- otherwise H-saturated Si(110) surface, band of the Ge-H stretch of GeH bonded to Ge and two Si (one mode per cell) at the reacting site after the step AsH3(g) → AsH2* + H* (at two bonded surface atoms (bare Ge and bare Ge)), 1.3 nm² cell: r²SCAN+rVV10 (remark: the product may have lower forms) mean length of the stretching bonds 1.541 Å, Cartesian force constant between the bond's two atoms (along the bond) 14.8 eV/Å²